PBEsol ΔSCF on r²SCAN+rVV10 geometries gives an N atom (in a molecule with no bond to the surface; bonded to 2 C and W; one of 2 alike) of intact adsorbed W(NtBu)2(NMe2)2 on hydroxylated α-Al2O3(0001) surface with 15.3 bridging OH groups per nm² (adsorbate coverage of 0.73 per nm²) (remark: not checked against measurements) a N 1s chemical shift referenced to N bonded to 2 C and W in gaseous bis(tert-butylimido)bis(dimethylamido)tungsten of -0.73 eV.
DFT (r2SCAN) predicts that a Ga atom (bonded to 6 O; to 5 O without the defect; 3.27 Å from the defect) at an O vacancy holding one H (charge -1; as H on metal; the missing O was bonded to 3 Ga; nearest metals Ga at 1.9 Å, Ga at 2.1 Å, Ga at 2.2 Å, Ga at 3.2 Å and Ga at 3.3 Å) in amorphous In-Ga-O with In:Ga = 1:5 (remark: not checked against measurements; a learned potential made the glass; metals trap two of the electrons, and in HSE06 such forms are almost never as stable as charge +1; without the cell's charged background, about 0.2 eV higher per unit of positive charge; with the core hole its sign may differ) has a Ga 1s XPS binding energy shift (initial-state approximation) referenced to the mean of all Ga sites in the defect-free film of -0.29 eV and an initial-state ΔBE(Ga 1s) vs. the same atom without the defect of -0.22 eV.
DFT (r2SCAN) gives an O atom (bonded to 2 Ga and 1 Zn; 2.82 Å from the defect) at an O vacancy holding one H (charge +1; as H on metal; the missing O was bonded to 2 Ga and 1 Zn; nearest metals Zn at 1.9 Å, Ga at 2.0 Å, Ga at 2.5 Å, Ga at 3.1 Å and Ga at 3.2 Å) in amorphous Ga-Zn-O with Ga:Zn = 2:1 (remark: not checked against measurements; a learned potential made the glass; without the cell's charged background, about 0.2 eV higher per unit of positive charge; with the core hole its sign may differ) an O 1s XPS binding energy shift (initial-state approximation) referenced to the mean of all O sites in the defect-free film of 0.27 eV and an initial-state ΔBE(O 1s) vs. the same atom without the defect of 0.17 eV.
rev-vdW-DF2 gives the reaction Al(N(CH3)2)F2* → AlF2* + N(CH3)2* on Al-terminated D023-ZrAl3(110) an Al-N bond length in the transition state (breaking bond) of 2.94 Å, an imaginary frequency of the transition state (magnitude, rigid slab) of 134 cm^-1, a net Bader charge on the adsorbate in the activated complex of -1.39 e and a zero-point energy contribution to the forward activation barrier of -0.04 eV.
hybrid DFT (HSE06) gives a V_O–2F complex near the o-Hf0.5Zr0.5O2(100)/a-Al2O3 interface (at a depth of 0.0 Å in amorphous Al2O3 from interface 1) (remark: one site in one model; a lower structure may be missing; not checked against measurements) a passivation energy ΔE_pass relative to gas-phase F2 (negative = exothermic), E_F at midgap of orthorhombic Hf0.5Zr0.5O2 of -6.83 eV and a passivation reaction energy (negative if exothermic) from 2 HF, releasing H2 (Fermi level at mid-gap of orthorhombic Hf0.5Zr0.5O2) of -1.02 eV.
RPBE ΔSCF on r²SCAN+rVV10 geometries predicts that a C atom (in C2H3O; bonded to O and C, and to O of the surface) of reacted acetic acid (split into C2H3O (on O and Pt) and OH (on Pt)) on (111) surface of platinum with 25% of its fcc hollows occupied by oxygen in a 2×2 superstructure (adsorbate coverage of 0.94 per nm²) (remark: not checked against measurements; other products may be lower) has a vacuum-referenced C 1s binding-energy shift (work function of the adsorbate-free surface added) vs. gas-phase AcOH (C bonded to 2 O and C) of -2.58 eV.
DFT (r2SCAN) predicts that the point defect Ti_i in ordered In0.25Al0.75P (P-43m) (ordered alloy) has a net atomic charge of Ti from Bader analysis, defect charge state +4 of 1.55 e, a net atomic charge of Ti from Bader analysis, defect charge state +3 of 1.43 e, a net atomic charge of Ti from Bader analysis, defect charge state +2 of 1.22 e and a net atomic charge of Ti from Bader analysis, defect charge state +1 of 1.00 e.
optB88-vdW//rev-vdW-DF2 gives Nb(cyclo[CCHCHCHCH]) adsorbed on Si-terminated NbSi2(10-12) precovered with 15.6 Si per nm² (simulation cell of 1.53 nm² in the surface plane) (remark: the same calculation in rev-vdW-DF2 missed its lab check on clean surfaces; the surface itself rearranges; the layer rearranges into a lower form than its reference; the layer has a lower arrangement that the search missed; the layer is metastable) a formation energy, ΔE_form, using solid Nb, CH4 gas and H2 gas as references of 3.97 eV.
DFT (PBEsol) gives the band of the antisymmetric C-H stretch of CH3 bonded to C (8 modes per cell) at the reacting site after the step O-SiMe3* + [AlMe2(OiPr)]2 → O-Al2Me3(OiPr)2* + SiMe4 (earlier: SiMe3(NMe2) binds at O-H and loses NMe2 as HNMe2) on low-cristobalite SiO2(101) (single-silanol coverage: 4.9 nm⁻²) (lateral cell size 1.6 nm²) (remark: not checked against measurements; the product may have lower forms; rough, from few k-points) an infrared intensity per cell, sum of the two in-plane polarizations of 72 km/mol.
DFT (r2SCAN) gives an O atom (bonded to 2 In and 1 Ga at 1.86 to 2.22 Å) in non-crystalline In–Ga–Zn oxide with [In]:[Ga]:[Zn] = 2:3:1 (no defects, quench #4) (remark: such values missed their lab check; a learned potential made the glass) a ¹⁷O quadrupolar coupling constant C_Q of 3.37 MHz and an electric field gradient asymmetry parameter of 0.36.
r²SCAN on PBEsol geometries predicts that randomly distributed Zr vacancies in Al3Zr4 (P6/mmm) (6.2 per 100 lattice sites, i.e. 11% of the Zr sublattice, ferromagnetic initialization) (remark: many defects may have changed form on relaxing; this functional tends to overestimate metals' moments; relaxed without spin) has a Fermi-level DOS per atom of 0.58 states/(eV atom).
TASK gives a regular Si-Si bond with added 2 F near the interface of SiO2 on Si0.5Ge0.5(001) strained to Si (1.6 Å into the Si0.5Ge0.5 from interface 1) (remark: one site in one model; shallow levels aren't counted; its depth differs with its charge) a charge state stable throughout the band gap of Si0.5Ge0.5 of 0.00 e.
HSE06 on r²SCAN geometries gives an O atom (bonded to 1 In, 1 Ga and 2 Zn; 2.78 Å from the defect) at an O vacancy holding two H (charge +2; as one H on metal and a hydroxyl; the missing O was bonded to 2 In, 1 Ga and 1 Zn; nearest metals In at 2.2 Å, Zn at 2.2 Å, In at 2.3 Å, Ga at 2.3 Å and In at 3.4 Å) in non-crystalline In–Ga–Zn oxide with [In]:[Ga]:[Zn] = 5:1:3 (remark: such values missed their lab check; a learned potential made the glass) a ¹⁷O quadrupolar coupling constant C_Q of -2.23 MHz.
r²SCAN+rVV10 gives the etch step NF3(g) → 2 F (each on 1 Zr) + F (on 2 Zr) + N (on 1 O), which forms NO, with the surface's Zr-O and Zr-O parted, where the NO is held as a cation (NF3 breaking its N-F bond) on bare monoclinic ZrO2(-111) (1.33 nm² cell) an interatomic F-N distance in the activated complex (bond cleaved by the reaction) of 1.71 Å and a lower bound for the TS imaginary mode (magnitude) of 177 cm^-1.
rev-vdW-DF2 predicts that gaseous Ti2(C7H17N2O)4O2 (C7H17N2O has SMILES CN(C)CC([O-])CN(C)C) (from the crystal with space group C2/c, 2 formula units per primitive cell, an ordered model of a disordered crystal) has a total dipole moment of 0.61 D, a mean Ti–O bond distance of 1.879 Å, a mean Ti–N bond distance of 2.417 Å and a mean bridged Ti-Ti distance of 2.805 Å.
HSE06 on r²SCAN geometries gives an O atom (bonded to 4 In at 2.11 to 2.29 Å) in amorphous In-Zn oxide (In:Zn = 5:1) (defect-free, quenched sample 3) (remark: such values missed their lab check; a learned potential made the glass; the sign means little, as η is near 1) a ¹⁷O quadrupolar coupling constant C_Q of -1.58 MHz.